{"formula": "clean GaN(10-10)", "case": "band of the antisymmetric Ga-N stretch of NH bonded to three Ga (mixed with the skeletal bend at NH bonded to three Ga; 2 modes per cell) at the reacting site after the step H2O(g) → OH* + H* (at two bonded surface atoms (bare Ga and bare N)), slab model with a cell area of 1.3 nm²", "xc": "DFT-PBEsol", "remark": "the product may have lower forms", "average interatomic distance in the bonds that stretch [Å]": 1.945}
{"formula": "[Ni(NH3)(H2O)5]2+ = [Ni(NH3)(OH)(H2O)4]+ + H+ (aqueous)", "xc": "ωB97M-V/C-PCM//B3LYP-D4 with no outer waters and a literature proton hydration energy", "remark": "the same calculation in ωB97M-V/SMD missed its lab check", "dissociation constant (pKa, 25 °C)": 10.5}
{"formula": "interstitial O at an asymmetric Σ75 (3 -4 0)/(2 -11 10) GB in fcc Cu, 52.2°", "case": "site at rank 3 of 96 in descending stability according to a machine-learned interatomic potential, solute atoms per area 1.04 nm⁻²", "xc": "DFT-r2SCAN", "remark": "not checked against measurements; may depend on the cell's size", "solute energy relative to that at its most favourable site in bulk Cu (negative values indicate a segregation tendency) [eV]": -1.14}
{"formula": "beta-carborundum", "case": "manganese substitutional on silicon", "xc": "DFT-HSE06", "remark": "this method missed its lab check on levels", "zero-phonon transition energy for hole capture by the q = 0 defect [eV]": 1.15, "reorganisation energy λ for hole capture by a centre of charge 0 [eV]": 0.35, "⟨ħω⟩ (h⁺ capture, initial q = 0) [meV]": 78, "lower limit on the Huang–Rhys factor for hole capture by a center of charge 0": 4.4, "classical NMP hole-capture barrier (initial charge state 0) [eV]": 0.46, "peak photon energy emitted if hole capture by the 0 charge state is radiative [eV]": 0.80}
{"formula": "InGaZnO4 (amorphous, low density, 5.53 g/cm³)", "case": "O atom (of a hydroxyl; neighbours Zn at 1.99 Å (which has 4 O), Zn at 2.05 Å (4 O), In at 2.50 Å (4 O); H at 0.974 Å; 0.97 Å from the defect) at interstitial H (charge -1; as a hydroxyl; nearest metals Zn at 2.5 Å, Zn at 2.5 Å, In at 2.6 Å, Ga at 2.7 Å and Ga at 2.9 Å)", "xc": "HSE06 ΔSCF on r²SCAN geometries", "remark": "a learned potential made the glass; metals trap two of the electrons, and in HSE06 such forms are almost never as stable as charge +1; without the cell's charged background, about 0.2 eV higher per unit of positive charge", "O 1s binding energy relative to the average for oxygen in the defect-free film [eV]": 0.36}
{"formula": "amorphous HfO2 surface with an F coverage of 6.7 nm⁻²", "case": "reaction Hf* + 4 F* + 3 Zn(C2H5)2(g) → Hf vacancy + HfF(C2H5)3(g) + 3 ZnF(C2H5)(g) at a top Hf atom (originally bonded to 5 F and 1 O), in-plane supercell area: 1.19 nm2", "xc": "ωB97M-V//r²SCAN+rVV10", "remark": "r2SCAN+rVV10 missed its lab check on which materials etch; one patch of a glass that a learned potential made; the surface is metastable, as it has a lower form", "ΔE_overall per atom removed [eV]": 8.02}
{"formula": "H abstraction from SiH4* forming SiH3* and H* on Rh(111) functionalized with 1.9 acac per nm²", "case": "1.57 nm² cell, acac: acetylacetonate", "xc": "rev-vdW-DF2", "remark": "this method missed its lab check on clean surfaces' barriers; an adsorbed state may be short-lived; it may split as it lands; the saddle is mainly another motion than the bond's breaking", "forward activation barrier from the adsorbed reactant [eV]": 0.03}
{"formula": "metal–insulator–metal stack of o-Hf0.5Zr0.5O2 and two W(001) contacts, enriched in oxygen by 6.0 atoms per nm²", "case": "Hf atom (bonded to 6 O at 2.01 to 2.15 Å; 3.1 Å into the orthorhombic Hf0.5Zr0.5O2 from the electrode's outer plane that the polarization points away from) in a stack", "xc": "LAK ΔSCF on r²SCAN geometries", "remark": "atoms' shifts narrowly missed their lab check; one small model of the interface; the stack has a lower, rebuilt form; the shift's zero is unsure by a few tenths of an eV; the frozen core made Hf's shifts 21% too large in test molecules", "Hf 4f core-level shift relative to the mean binding energy in orthorhombic Hf0.5Zr0.5O2 3 to 5.5 Å from the metal [eV]": -0.12}
{"formula": "an isolated pair of neutral Rh and Lu atoms", "case": "lowest electronic state found, head-on collision, by centre-of-mass energy", "xc": "scalar-relativistic PBE0", "remark": "not checked against measurements", "classical turning point at 1 eV [Å]": 1.690, "classical turning point at 3 eV [Å]": 1.642, "classical turning point at 10 eV [Å]": 1.529, "classical turning point at 30 eV [Å]": 1.366, "classical turning point at 100 eV [Å]": 1.143, "classical turning point at 300 eV [Å]": 0.931}
{"formula": "clean W(110)", "case": "reaction Mo(CO)6 → Mo(CO)6* (between the inhibitors) at a full inhibitor layer of (dimethylamino)trimethylsilane (bound by SiMe3(NMe2) → SiC5H14N* + ½ H2; 2.0 per nm²), 1.48 nm² periodic slab model", "xc": "rev-vdW-DF2//r²SCAN+rVV10", "remark": "not checked against measurements; the inhibitors move aside, over an unknown barrier; the top may be a constrained point on the way into the layer", "transition-state energy relative to the separated reactants [eV]": -0.16}
{"formula": "amorphous In-Ga-Zn-O (In:Ga:Zn = 2:2:1)", "case": "Zn atom (neighbours O at 1.92, 1.94, 1.97 and 1.99 Å; nearest metal Ga at 3.16 Å; 2.46 Å from the defect) at interstitial H (charge +1; as a hydroxyl; nearest metals Zn at 2.5 Å, Zn at 2.7 Å, Ga at 2.8 Å, In at 2.8 Å and In at 2.9 Å)", "xc": "HSE06 ΔSCF on r²SCAN geometries", "remark": "not checked against measurements; a learned potential made the glass; without the cell's charged background, about 0.2 eV higher per unit of positive charge", "Zn 2p binding energy relative to the average for zinc in the defect-free film [eV]": -0.16}
{"formula": "the reaction Al(CH3CH(CH2)CH3)3Cl* + Ta(CH3)3Cl* → Al(CH3CH(CH2)CH3)2Cl* + Ta(CH3CH(CH2)CH3)(CH3)3Cl* on Al-terminated Al3Ta(110)", "xc": "harmonic transition-state theory on r²SCAN+rVV10//rev-vdW-DF2", "remark": "the same calculation in rev-vdW-DF2 missed its lab check on barriers; a pose with a barely broken bond is lower", "log10 of the reverse rate coefficient in s⁻¹ per surface site at 300 °C, for unit coverages of the reacting species": -4.7}
{"formula": "gaseous ZrBr2⁺", "case": "doublet, cation of: zirconium dibromide", "xc": "ωB97X-D3(BJ)", "Hirshfeld atomic charge of Zr [e]": 0.97, "Hirshfeld charge q(Br) per atom [e]": 0.02, "Zr Hirshfeld spin population": 0.99, "Hirshfeld spin on each Br": 0.01}
{"formula": "gas-phase reaction Si(NHMe)(OMe)3 → SiH(OMe)3 + HN=CH2", "xc": "CCSD(T)//PBE0-D3(BJ)", "remark": "not checked against measurements", "one-step enthalpic barrier at 298 K [kJ mol⁻¹]": 331.7}
{"formula": "cleavage of the Ge–H bond in the GeH(SiH3)(OH)–H cluster model of SiGe by HF2⁻ in aqueous solution", "case": "3 extra explicit H2O, [etchant] = 1 M, associative pathway", "xc": "ωB97M-V/C-PCM//B3LYP-D4", "remark": "this method missed its lab check; the change with temperature is unreliable; ωB97M-V's barriers for Ge and SiGe are far above those from measured etch rates", "log₁₀(k_TST/s⁻¹) per bond (80 °C, [etchant] = 1 M)": -6.1}
{"formula": "wurtzite Ga0.75Sc0.25N doped with 50% Al on the cation sites", "case": "stress-free, Al24Sc12Ga12N48 SQS supercell, one configuration", "xc": "r²SCAN+rVV10", "cell volume normalized per cation site [Å3]": 22.96, "c/a ratio": 1.565, "mean u parameter": 0.3883}
{"formula": "Pb segregated at the Σ5 (210)[001] symmetric tilt grain boundary in fcc Al", "case": "area per solute atom of 0.89 nm²", "xc": "DFT-PBEsol", "remark": "the same calculation in r2SCAN missed its lab check", "E_seg at the most favorable segregation site, relative to a substitutional site in bulk Al (negative if bound) [eV]": -1.02}
{"formula": "the gas-phase dissociative ionization e⁻ + BH2(OEt) → BH2 + OEt⁺ (rearranged) + 2 e⁻", "xc": "B2GP-PLYP-D3(BJ)//ωB97X-D3(BJ)", "remark": "not checked against measurements", "minimum energy thermochemically required for the reaction at 0 K [eV]": 12.24}
{"formula": "AlI2 adsorbed on the (100) facet of RuAl with Al as the terminating layer", "xc": "optB88-vdW//rev-vdW-DF2", "remark": "the same calculation in rev-vdW-DF2 missed its lab check", "formation energy with Al(s), HI(g) and H2(g) as reference states [eV]": -3.55}
{"formula": "O vacancy with added N near the amorphous HfO2/amorphous InGaZn4O7 interface", "case": "at a depth of 1.0 Å in amorphous HfO2 from interface 1", "xc": "HISS", "remark": "one site in one model; the defect moves or rebonds away from this site; a lower structure may be missing; a nearby site is lower; a lower state of another sort isn't counted; includes a wider rearrangement of the stack; not checked against measurements", "energy gain on capture of a free N atom (positive if bound), Fermi level at the a-InGaZn4O7 valence band maximum [eV]": 3.17, "detachment energy of nitrogen as a free atom when the Fermi level lies at midgap of amorphous InGaZn4O7 [eV]": 1.47}
{"formula": "Ni(tmeda)Cl2* + AlH3* → Ni(tmeda)Cl* + AlH3Cl* on the Al/Ni-terminated NiAl(110) surface", "case": "tmeda: tetramethylethylenediamine", "xc": "harmonic transition-state theory on optB88-vdW//rev-vdW-DF2", "remark": "the same calculation in rev-vdW-DF2 missed its lab check on barriers; the saddle has no imaginary mode on a rigid slab; further bonds break past the saddle", "common logarithm of the rate constant of the forward reaction in s⁻¹ per site, at 200 °C and unit coverages": 11.9, "common logarithm of the rate constant of the forward reaction in s⁻¹ per site, at 300 °C and unit coverages": 12.1, "common logarithm of the rate constant of the forward reaction in s⁻¹ per site, at 400 °C and unit coverages": 12.2, "log10 of the reverse rate coefficient in s⁻¹ per surface site at 300 °C, for unit coverages of the reacting species": 0.0}
{"formula": "post-reaction complex of the ligand exchange RhCl(CO)2 + AlI3 → RhI(CO)2 + AlClI2 in the gas phase", "case": "S = 0", "xc": "ωB97X-D3(BJ)", "Al–Cl separation for the bond created by the reaction [Å]": 2.10, "MBO(Al–Cl) for the bond formed during the reaction": 1.18}
{"formula": "bare Ru(0001)", "case": "HfI4 adsorbed on a full inhibitor layer of butylphosphonic acid (bound by BuPO3H2 → PC4H10O3* + ½ H2; 5.7 per nm²), 1.57 nm² cell, gas at 10 Pa", "xc": "transition-state theory on optB88-vdW//r²SCAN+rVV10", "remark": "not checked against measurements; the reference layer relaxed to a lower form; with estimated vibrations", "log10 of the equilibrium fractional coverage by the intact molecule at 250 °C, ignoring reactions": -7.0}
{"formula": "beta-Si3N4", "sg": "P63/m", "case": "Rh on Si's site, net spin 2 μB at charge -1 and 3 μB at charge -2", "xc": "DFT-HSE06", "remark": "such values missed their lab check", "full width at half maximum of the emission band at 0 K for electron capture at charge -1 [eV]": 0.55, "full width at half maximum of the emission band at 0 K for hole capture at charge -2 [eV]": 0.50}